DFT results

wurtzite GaN (space group P63mc), Fe on Ga's site next to Sn on Ga's site, charge +1, spin 5/2, about Cs symmetry, nucleus: Sn with 4 N at 2.03 to 2.04 Å, part of the defect, 3.24 Å from the atom with the most spin by r2SCAN on HSE06 geometries → site spin magnetisation (Voronoi-cell integration) 0.009 electrons
4H-silicon carbide, substitutional vanadium on the Si site paired with substitutional P on the Si site, 4H polytype, charge +1, spin 1/2, on the quasi-cubic site of Si and the quasi-cubic site of Si, about C1 symmetry, nucleus: Si with 4 C at 1.87 to 1.89 Å, 3.1 Å from the atom with the most spin by DD-PBE0 on HSE06 geometries → site spin magnetisation (Voronoi-cell integration) 0.009 electrons
c-silicon, Ni–Zn complex (Ni_i–Zn_Si), charge 0, spin 1, about C3v symmetry, nucleus: Si with 4 Si at 2.36 Å, 5.99 Å from the atom with the most spin, mean of 6 alike by DD-PBE0 on HSE06 geometries (remark: the ground state is unsure) → site spin magnetisation (Voronoi-cell integration) 0.023 electrons
monoclinic zirconia (space group P2_1/c), Ti–N complex (Ti_Zr–N_O), charge 0, spin 1/2, on the O site with 3 Zr at a mean 2.09 Å, about C1 symmetry, nucleus: Ti with 6 O at 1.86 to 2.35 Å and 1 N at 1.96 Å, part of the defect, 1.96 Å from the atom with the most spin by HSE (remark: this charge is never the stable one) → site spin magnetisation (Voronoi-cell integration) -0.029 electrons, site-projected net spin of s character (PAW sphere) -0.002 electrons, atomic p spin population ρp (PAW sphere) -0.001 electrons, d-orbital spin population in the atom's PAW sphere -0.032 electrons
zinc-blende SiGe (space group F-43m), interstitial Zn, an ordered alloy, charge +1, spin 1/2, about Td symmetry, nucleus: Si with 4 Ge at 2.40 Å, 7.22 Å from the atom with the most spin, mean of 4 alike by PBEsol on HSE06 geometries (remark: another electronic state than HSE06's; not a gapped ground state in this method) → site spin magnetisation (Voronoi-cell integration) 0.004 electrons
monoclinic hafnium oxide, Sr–F complex (Sr_Hf–F_O), charge 0, spin 1/2, on the O site with 3 Hf at a mean 2.08 Å, about C1 symmetry, nucleus: Hf with 7 O at 2.04 to 2.23 Å, 3.08 Å from the atom with the most spin by HSE (remark: this charge is never the stable one) → site spin magnetisation (Voronoi-cell integration) -0.004 electrons, d-orbital spin population in the atom's PAW sphere -0.003 electrons
C-type yttrium oxide, vacancy–Hf complex (V_Y–Hf_Y), charge -1, spin 1/2, on the Y site with 6 O at a mean 2.28 Å and the Y site with 6 O at a mean 2.28 Å, about C1 symmetry, nucleus: Hf with 6 O at 1.98 to 2.27 Å, part of the defect, 5.67 Å from the atom with the most spin by PBEsol on HSE06 geometries (remark: this charge is never the stable one) → site spin magnetisation (Voronoi-cell integration) 0.000 electrons
tetragonal strontium titanate (space group I4/mcm), substitutional Ru on the Ti site (Ru_Ti), charge 0, spin 1, about C1 symmetry, nucleus: Ru with 6 O at 1.90 to 2.01 Å, part of the defect and with the most spin by r2SCAN on HSE06 geometries (remark: some of the distortion may be the host's own) → site spin magnetisation (Voronoi-cell integration) 1.381 electrons
HfZrO4 (space group Pc), Ta on Hf's site, polar orthorhombic phase, Hf and Zr in alternate (001) planes, charge -2, spin 1/2, about C1 symmetry, nucleus: Hf with 7 O at 2.06 to 2.44 Å, 3.13 Å from the atom with the most spin by PBEsol on HSE06 geometries (remark: this charge is never the stable one) → site spin magnetisation (Voronoi-cell integration) 0.095 electrons
cubic indium oxide, N–Mg complex (N_O–Mg_In), charge +1, spin 1/2, on the In site with 6 O at a mean 2.19 Å, about C1 symmetry, nucleus: In with 5 O at 2.12 to 2.24 Å and 1 N at 2.29 Å, 2.29 Å from the atom with the most spin by DD-PBE0 on HSE06 geometries → site spin magnetisation (Voronoi-cell integration) -0.002 electrons
tetragonal rutile tin dioxide, substitutional Co on the Sn site (Co_Sn), charge -1, spin 2, about D2h symmetry, nucleus: Sn with 6 O at 2.06 to 2.07 Å, 5.86 Å from the atom with the most spin, mean of 4 alike by DD-PBE0 on HSE06 geometries → site spin magnetisation (Voronoi-cell integration) 0.000 electrons
alpha-quartz SiO2 (space group P3221), Hf on Si's site next to Mg on Si's site, charge -1, spin 1/2, about C1 symmetry, nucleus: Si with 4 O at 1.58 to 1.62 Å, 4.99 Å from the atom with the most spin by DD-PBE0 on HSE06 geometries (remark: HSE06, which gave the structure, may spread the hole too far) → site spin magnetisation (Voronoi-cell integration) 0.000 electrons
beta-silicon nitride, substitutional Os on the Si site (Os_Si), charge -1, spin 1/2, about Cs symmetry, nucleus: Si with 4 N at 1.67 to 1.78 Å, 2.71 Å from the atom with the most spin by HSE → site spin magnetisation (Voronoi-cell integration) 0.003 electrons, atomic p spin population ρp (PAW sphere) 0.002 electrons
HfSiO4 (space group I41/amd), B on Si's site next to Y on Hf's site, charge -1, spin 1/2, about Cs symmetry, nucleus: Y with 8 O at 2.22 to 2.44 Å, part of the defect, 2.44 Å from the atom with the most spin by r2SCAN on HSE06 geometries → site spin magnetisation (Voronoi-cell integration) 0.010 electrons
C (space group Fd-3m), Be on C's site next to Ge on C's site, charge -1, spin 1/2, about C3v symmetry, nucleus: C with 4 C at 1.54 to 1.56 Å, 4.22 Å from the atom with the most spin, mean of 3 alike by r2SCAN on HSE06 geometries → site spin magnetisation (Voronoi-cell integration) 0.004 electrons
zircon-type ZrSiO4, substitutional La on the Zr site (La_Zr), charge +1, spin 1, about C1 symmetry, nucleus: La with 8 O at 2.30 to 2.60 Å, part of the defect, 4.86 Å from the atom with the most spin by DD-PBE0 on HSE06 geometries (remark: the defect's images may have set the spin's place) → site spin magnetisation (Voronoi-cell integration) 0.010 electrons
hexagonal lanthanum oxide (space group P-3m1), vacancy–N complex (V_O–N_O), charge 0, spin 1/2, on the O site with 6 La at a mean 2.73 Å and the O site with 4 La at a mean 2.39 Å, about Cs symmetry, nucleus: La with 6 O at 2.30 to 2.74 Å, 5.66 Å from the atom with the most spin by PBEsol on HSE06 geometries → site spin magnetisation (Voronoi-cell integration) 0.112 electrons
α-Al2O3 (space group R-3c), La on Al's site next to interstitial H, charge 0, spin 1/2, about C1 symmetry, nucleus: La with 9 O at 2.14 to 2.89 Å and 1 H at 2.82 Å, part of the defect, 2.82 Å from the atom with the most spin by PBEsol on HSE06 geometries (remark: this charge is never the stable one) → site spin magnetisation (Voronoi-cell integration) -0.002 electrons
diamond-cubic germanium (space group Fd-3m), substitutional Au impurity (Au_Ge), at the measured lattice, charge 0, spin 1/2, about Cs symmetry, nucleus: Ge with 4 Ge at 2.44 to 2.45 Å, 2.44 Å from the atom with the most spin, mean of 2 alike by PBEsol on HSE06 geometries (remark: sensitive to the k-mesh) → site spin magnetisation (Voronoi-cell integration) 0.036 electrons
zinc-blende indium phosphide, Cd–C complex (Cd_In–C_P), charge -1, spin 1/2, about C3v symmetry, nucleus: In with 1 C at 2.23 Å and 3 P at 2.59 to 2.61 Å, 2.23 Å from the atom with the most spin, mean of 3 alike by PBEsol on HSE06 geometries → site spin magnetisation (Voronoi-cell integration) -0.001 electrons
cubic gallium phosphide, H–Te complex (H_i–Te_P), charge +1, spin 1/2, about Cs symmetry, nucleus: Ga with 4 P at 2.34 to 2.38 Å and 1 H at 2.56 Å, 3.92 Å from the atom with the most spin, mean of 2 alike by PBEsol on HSE06 geometries (remark: this charge is never the stable one) → site spin magnetisation (Voronoi-cell integration) 0.031 electrons
ZB gallium arsenide, Si–O complex (Si_Ga–O_As), charge -1, spin 1/2, about Cs symmetry, nucleus: Ga with 4 As at 2.44 to 2.46 Å, 4.37 Å from the atom with the most spin, mean of 2 alike by DD-PBE0 on HSE06 geometries (remark: this charge is never the stable one) → site spin magnetisation (Voronoi-cell integration) 0.014 electrons